Simulation summary

Crystal & Space group & Functional & Result \\
\hline
CrCo₅Al₄ intermetallic & P4/mmm & LDA & N(E) within ~0.2 eV of EF 1.164 states/eV per atom; maximum local spin moment 0.000 μ_B \\
Sr3Bi2O & Cmcm & HISS & N(E) within ~0.4 eV of EF 0.136 states/eV per atom \\